Calculated properties

With r2SCAN, we obtain for MgNi2O3 (Cmmm, #65) (using the MgCu2O3 cell parameters) a near-Fermi-level density of states (DOS, window half-width ≈ 0.2 eV) of 0.487 states/eV per atom, a spin polarisation in the vicinity of the Fermi level of -42.01 % and a maximum atom-resolved spin moment of 0.773 μ_B.